Simulation summary

When SrRu2GeAs (I4mm) (+1% biaxial strain in the (001) plane) is calculated with SCAN, the electronic DOS in a window of about ±0.2 eV centered on the Fermi energy is 0.485 states/eV per atom.
We ran r2SCAN+rVV10 on ZrMoGeS6 (P3m1, no. 156) and found that its electronic DOS in a window of about ±0.2 eV centered on the Fermi energy is 0.193 states/eV per atom.
We ran DFT (LDA) on RhAlCu6 (P4/mmm, no. 123) (remark: doubtful) and found that its electronic DOS in a window of about ±0.2 eV centered on the Fermi energy is 0.277 states/eV per atom.
When Sc3CoAl3Si2 (P-62m) is calculated with GAM, the electronic DOS in a window of about ±0.2 eV centered on the Fermi energy is 0.424 states/eV per atom.
We ran DFT-r2SCAN on Cu6SnSb (Fm-3m, no. 225) and found that its electronic DOS in a window of about ±0.2 eV centered on the Fermi energy is 0.258 states/eV per atom.
When ReSTe (P-6m2, no. 187) is calculated with DFT (LDA), the electronic DOS in a window of about ±0.2 eV centered on the Fermi energy is 0.888 states/eV per atom.
We ran optPBE-vdW on Zr4Ru (I4/m) and found that its electronic DOS in a window of about ±0.2 eV centered on the Fermi energy is 1.139 states/eV per atom.
When MgYAu2 (P63/mmc) is calculated with r2SCAN+SOC, the electronic DOS in a window of about ±0.2 eV centered on the Fermi energy is 0.604 states/eV per atom.
We ran DFT-PBEsol on Ti2Ta4N3 (Cm, no. 8) and found that its electronic DOS in a window of about ±0.2 eV centered on the Fermi energy is 0.322 states/eV per atom, its Voigt–Reuss–Hill shear modulus is 142.9 GPa, its modulus of elasticity (Hill average) is 365.4 GPa, its Poisson's ratio from the Hill-averaged bulk and shear moduli is 0.278, its longitudinal acoustic velocity (polycrystalline average) is 6.093 km/s and its transverse sound velocity vt of the polycrystalline aggregate is 3.377 km/s.
When Hf2SnSe4Te2 (P3m1, no. 156) (fixed Hf2TiSe4Te2 cell) is calculated with r2SCAN+D3(BJ), the electronic DOS in a window of about ±0.2 eV centered on the Fermi energy is 0.182 states/eV per atom.
When Sc3SnTe2 (Immm) is calculated with DFT-PBEsol, the electronic DOS in a window of about ±0.2 eV centered on the Fermi energy is 0.415 states/eV per atom, the Voigt–Reuss–Hill shear modulus is 37.81 GPa, the modulus of elasticity (Hill average) is 95.67 GPa, the Poisson's ratio from the Hill-averaged bulk and shear moduli is 0.265, the longitudinal acoustic velocity (polycrystalline average) is 4.541 km/s and the transverse sound velocity vt of the polycrystalline aggregate is 2.567 km/s.
We ran r2SCAN+SOC on Zr3N2 (R-3m, no. 166) (+1.2% uniaxial strain parallel to [1-100]) and found that its electronic DOS in a window of about ±0.2 eV centered on the Fermi energy is 0.423 states/eV per atom.